IrO4Ti (space group Cmmm) by MACE-MPA-0 (machine-learned potential) => shear modulus (Hill average) 71.30 GPa, Young's modulus (Hill average) 191.9 GPa